* W (Pm3̄n), Pdᵢ diffusion: r2SCAN (remark: this method missed its lab check) energy of the highest saddle above the substitutional guest 7.38 eV